First-principles data

A Ga atom (bonded to 4 O; 3.94 Å from the defect) at interstitial H (charge +1; as a hydroxyl; nearest metals Ga at 2.4 Å, Ga at 2.5 Å, Ga at 2.7 Å, Ga at 3.0 Å and Ga at 3.5 Å) in amorphous Ga2O3 was studied in LAK on r²SCAN geometries (remark: such values missed their lab check; a learned potential made the glass; includes a lasting rearrangement of the glass), where its quadrupole coupling C_Q of ⁷¹Ga equals 27.8 MHz.

A Ga atom (bonded to 4 O; to 5 O without the defect; 3.43 Å from the defect) at interstitial H (charge -1; as a hydroxyl; nearest metals Ga at 2.4 Å, In at 2.8 Å, In at 3.0 Å, In at 3.2 Å and Ga at 3.2 Å) in a-InGaZnO (In:Ga:Zn = 3:2:1) was studied in LAK on r²SCAN geometries (remark: such values missed their lab check; a learned potential made the glass; it may ionize in a larger cell; metals trap two of the electrons, and in HSE06 such forms are almost never as stable as charge +1; includes a lasting rearrangement of the glass), where its quadrupole coupling C_Q of ⁷¹Ga equals 19.2 MHz.